Simulation summary

We ran DFT (r2SCAN) on FeCo6Ni2 [C2/m] and found that its formation energy is -0.03 eV atom⁻¹.
We ran r²SCAN+rVV10 on Be2ZnCdSi4P8 [C2] (remark: doubtful: it includes the strain energy of another functional's geometry) and found that its formation energy is -0.27 eV atom⁻¹.
Experiment gives In2Te3 (F-43m) a formation enthalpy of -45.8 kcal/mol (298 K). When In2Te3 [R-3c] is calculated with PET-OMAD-S (machine-learned potential), the formation energy is -0.19 eV atom⁻¹.
We ran hybrid DFT (HSE06) on PtSbTe [P2_13] (remark: doubtful: it includes the strain energy of another functional's geometry) and found that its formation energy is -0.50 eV atom⁻¹.
We ran BEEF-vdW on Sr2Pd4BiSb [C2/c] (remark: doubtful: it includes the strain energy of another functional's geometry) and found that its formation energy is -0.67 eV atom⁻¹.
We ran DFT (LDA) on Co2Ni3Al3 [Amm2] (remark: doubtful: it includes the strain energy of another functional's geometry) and found that its formation energy is -0.49 eV atom⁻¹.
When Ba2HgO2Br2 [C2/m] is calculated with DFT (r2SCAN), the formation energy is -2.25 eV atom⁻¹.
We ran PET-OMat-S (machine-learned potential) on MnPdPt4 [C2/m] (remark: not the ground state) and found that its formation energy is -0.21 eV atom⁻¹.
We ran MS1 on ZnGa2Se2S2 [P-42m] and found that its formation energy is -0.67 eV atom⁻¹.
When NiCu2Al [I4/mmm] is calculated with DFT (LDA) (remark: doubtful: it includes the strain energy of another functional's geometry), the formation energy is -0.29 eV atom⁻¹.
We ran rMS-RPBEl on Ca3Pt4Si2 [C2/m] (remark: doubtful: it includes the strain energy of another functional's geometry) and found that its formation energy is -0.86 eV atom⁻¹.
We ran MACE-MPA-0 (machine-learned potential) on Ru7Ni3 [P-6m2] and found that its formation energy is 0.07 eV atom⁻¹.